SrPdCu4 in P-6m2 by r2SCAN+SOC → formation enthalpy -0.20 eV per atom
tetragonal Cu3BiS4 in I-42m, tetragonal by r2SCAN+SOC → formation enthalpy -0.28 eV per atom
tetragonal AlSc3Ru2 in P4/mmm, tetragonal by PET-OMat-S (machine-learned potential) → formation enthalpy -0.57 eV per atom
rhombohedral AuInS2 in R-3m, rhombohedral by GGA-PBEsol → formation enthalpy -0.38 eV per atom
tetragonal In2Al2AsBi3 in P-4m2, tetragonal by GGA-PBEsol → formation enthalpy 0.02 eV per atom
Mg2SnGeN4 in I-4 by r²SCAN → formation enthalpy -0.58 eV per atom
rhombohedral HfLi3CuZn in R3m, rhombohedral by RPA@r2SCAN → formation enthalpy 0.10 eV per atom
hexagonal HfAgSi in P-6m2, hexagonal by rev-vdW-DF2 → formation enthalpy -0.24 eV per atom
Li2TaBiO6 in R3 by LDA → formation enthalpy -2.25 eV per atom
BaLi2Te2 in I4/mmm by GGA-PBEsol → formation enthalpy -1.31 eV per atom
rhombohedral Pb3HgSe2Te2 in R3m, rhombohedral by PET-MAD-S 1.6 (machine-learned potential) → formation enthalpy -0.46 eV per atom
La2LuAlS6 in R3 by optB88-vdW → formation enthalpy -2.08 eV per atom
orthorhombic CdY3N in Pmmm, orthorhombic by LDA → formation enthalpy -1.01 eV per atom
D022 MoNi3 in I4/mmm by RPA@r2SCAN → formation enthalpy -0.03 eV per atom
tetragonal ordered Hf0.5Zr0.5Ag in P4mm, tetragonal by r2SCAN+SOC → formation enthalpy -0.12 eV per atom
monoclinic Mg3Te2S in Cm, monoclinic by rVV10 → formation enthalpy -0.98 eV per atom
trigonal Ni2CuAl3 in P-3m1, trigonal by LDA → formation enthalpy -0.57 eV per atom
monoclinic ordered InSe0.25S0.75 in Pm, monoclinic by MS-B86bl (remark: doubtful: it includes the strain energy of another functional's geometry) → formation enthalpy -0.47 eV per atom
rhombohedral MgZr2N in R3m, rhombohedral by vdW-DF2 → formation enthalpy -0.83 eV per atom
orthorhombic Sr2HfS4 in Pbam, orthorhombic by GGA-PBEsol → formation enthalpy -1.95 eV per atom
monoclinic ordered PbSe0.6Te0.4 in C2/m, monoclinic by LDA (remark: doubtful: it includes the strain energy of another functional's geometry) → formation enthalpy -0.48 eV per atom
cubic Pb6SiO8 in F-43m, cubic by MS-B86bl → formation enthalpy -1.31 eV per atom
orthorhombic LuAuOS in Cmme, orthorhombic by r²SCAN → formation enthalpy -2.08 eV per atom
CsRbBr4 in C2/m by GGA-PBEsol → formation enthalpy -1.38 eV per atom
orthorhombic CrRh2 in Immm, orthorhombic by GGA-PBEsol (remark: not the ground state; doubtful) → formation enthalpy -0.05 eV per atom
monoclinic Ag5ScF8 in C2/m, monoclinic by PET-MAD-S 1.6 (machine-learned potential) → formation enthalpy -2.02 eV per atom
triclinic NaAuCdSiS2Se2 in P1, triclinic by GGA-PBEsol → formation enthalpy -0.54 eV per atom
monoclinic CdHgZn2Te3Se in Cm, monoclinic by r²SCAN → formation enthalpy -0.50 eV per atom
cubic CsRbAuI in F-43m, cubic by r²SCAN → formation enthalpy -1.07 eV per atom
tetragonal NbIr4 in I4/m, tetragonal by GGA-PBEsol → formation enthalpy -0.34 eV per atom
InGa3Te2Se2 in R3m by SCAN+rVV10 (remark: doubtful: it includes the strain energy of another functional's geometry) → formation enthalpy -0.42 eV per atom
hexagonal Sc2Sn in P6_3/mmc, hexagonal by GGA-PBEsol → formation enthalpy -0.63 eV per atom